| Crystal | Symmetry | System | Functional | Remark | Work function [eV] |
|---|---|---|---|---|---|
| Au8Pd2Y | - | (100)-oriented film, about 7 Å thick (on the ordered crystal's own axes) | hybrid DFT (HSE06) | - | 4.75 |
| Sr4CaZn | P4/mmm | (101) surface, 11.5 Å film | hybrid DFT (HSE06) | - | 2.56 |
| MgLa2Al | P4/mmm | (110) surface, 10.7 Å film | DFT-LDA | doubtful: the cells may differ in a second way, such as a distortion that only some of them made, so their differences needn't come from the stated change | 3.12 |
| Ag5Sc4Mg | P4/mmm | (110) facet, 9.4 Å film | DFT (r2SCAN) | - | 3.67 |
| GaSnBi | I4mm | (110) surface, 12.2 Å film | DFT (r2SCAN) | - | 4.07 |
| Ir4CuAl5 | P4/mmm | (110) surface, 6.3 Å film | rev-vdW-DF2 | - | 5.26 |
| SnPd5Se2 | - | Mn_{Pd} (10-fold site) in a sheet, 1 in 20 | DFT (PBEsol) | doubtful | 4.73 |
| In3AgAu2YCa2 | Amm2 | (010) facet, 13.5 Å film | DFT (PBEsol) | - | 3.23 |
| InNi8 | I4/mmm | (110) facet, 10.7 Å film | DFT (PBEsol) | - | 4.94 |
| Sn6Ni4Ca | I-42m | (100) facet, 10.1 Å film | DFT-LDA | - | 4.50 |
| MoZr2Ge2 | P4/mbm | (101) facet, 9.9 Å film | hybrid DFT (HSE06) | - | 3.75 |
| PdNi3 | C2/m | (010) surface, 7.7 Å film | hybrid DFT (HSE06) | doubtful: the cells may be in different spin or electronic states, so their differences needn't come from the stated change | 4.12 |